First-principles data

ScPt5Al2 intermetallic in I4/mmm
functional: r2SCAN
average volume per atom: 15.1 Å³/atom

SrCaAu intermetallic in Pnma
functional: r2SCAN
Ca–Au nearest-neighbor distance: 3.09 Å
Sr–Au nearest-neighbor distance: 3.43 Å

Ni5Ga intermetallic in C2/m
functional: r2SCAN
average volume per atom: 10.9 Å³/atom

Fe8Co2Ga intermetallic in C2/m
functional: r2SCAN
stiffness matrix element C44: 128 GPa
stiffness matrix element C55: 123 GPa
stiffness matrix element C66: 131 GPa
stiffness matrix element C15: 36.5 GPa
stiffness matrix element C25: 4.5 GPa
stiffness matrix element C35: -34.1 GPa

Zr4AlAs (zirconium aluminum arsenide) in P4/mcc
functional: r2SCAN
electric field gradient Vzz at Zr: 4.36 ×10²¹ V/m²
asymmetry parameter of the electric field gradient at Zr: 0.22
abs(CQ) for Zr: 18.5 MHz
highest zero-field quadrupole resonance frequency of the Zr nuclei: 5.51 MHz
electric field gradient Vzz at Al: 1.27 ×10²¹ V/m²
asymmetry parameter of the electric field gradient at Al: 0.00

La2FeB10 in Pbam
functional: r2SCAN
stiffness matrix element C11: 382 GPa
stiffness matrix element C12: 108 GPa
stiffness matrix element C13: 48.6 GPa
stiffness matrix element C22: 389 GPa
stiffness matrix element C23: 46.8 GPa
stiffness matrix element C33: 471 GPa

MnGeF4 in C2/c
functional: r2SCAN+U
effective mass mn* for electrons 19° away from the a axis: 0.82 mₑ
electron effective mass me* at 19° from the (001) normal: 1.6 mₑ

Na4NpSb3Te8 in R-3m
functional: r2SCAN+rVV10
electric field gradient Vzz at Sb: 2.35 ×10²¹ V/m²
asymmetry parameter of the electric field gradient at Sb: 0.88
abs(CQ) for Sb: 30.9 MHz
highest zero-field quadrupole resonance frequency of the Sb nuclei: 8.33 MHz

YbGa2Se4 (ytterbium gallium selenide) in Cccm
functional: r2SCAN+rVV10
absorption cross section per unit volume of a small sphere in water from 400 to 700 nm: 1.6 μm²/μm³
absorption cross section per unit volume of a small sphere in water from 700 to 1350 nm: 1.8 μm²/μm³

Li3HoEr2Te6 (lithium holmium erbium telluride) in C2/m
functional: r2SCAN+rVV10
average volume per atom: 27.9 Å³/atom

NiRhGe2 (nickel rhodium germanide) in Pmc2_1
functional: r2SCAN
electric field gradient Vzz at Ni: -2.07 ×10²¹ V/m²
asymmetry parameter of the electric field gradient at Ni: 0.26
abs(CQ) for Ni: 8.13 MHz
highest zero-field quadrupole resonance frequency of the Ni nuclei: 4.11 MHz
electric field gradient Vzz at Rh: 3.93 ×10²¹ V/m²
asymmetry parameter of the electric field gradient at Rh: 0.43

MgGaAlO4 (magnesium gallium aluminum oxide) in P4_122
functional: r2SCAN
electric field gradient Vzz at Mg: 0.032 ×10²¹ V/m²
asymmetry parameter of the electric field gradient at Mg: 0.11
abs(CQ) for Mg: 0.156 MHz
highest zero-field quadrupole resonance frequency of the Mg nuclei: 0.047 MHz
electric field gradient Vzz at Ga: -2.74 ×10²¹ V/m²
asymmetry parameter of the electric field gradient at Ga: 0.08

NaRa4B3N6 in Im-3m
functional: r2SCAN
B 2p electron count per atom (filled states): 1.6
B 2p-band center vs. VBM (occupied states): -3.03 eV
N 2p electron count per atom (filled states): 4.5
N 2p-band center vs. VBM (occupied states): -2.32 eV

C16H14OS in Pc
functional: r2SCAN+rVV10
conduction-band density-of-states effective mass: 8.2 mₑ
300 K effective density of conduction-band states NC: 5.9e+20 cm⁻³
CB1–CB2 separation: 0.00 eV
hole effective mass mh*: 9.7 mₑ
hole density-of-states effective mass: 11 mₑ
effective DOS Nv (T = 300 K): 8.6e+20 cm⁻³

BaNiScS3 (barium nickel scandium sulfide) in P-1
functional: r2SCAN shifted to the HSE06 gap
long-wavelength index of refraction: 2.71
optical permittivity ε_opt: 7.34
n(589 nm): 2.54
zero-frequency electronic birefringence Δn(0): 0.470
birefringence Δn at 589 nm: 1.286
photon energy hν at the 1 per micron onset of direct absorption: 1.39 eV

LiCl3 (lithium chloride) in P2_1/m
functional: r2SCAN+rVV10
average electron effective mass: 3.60 mₑ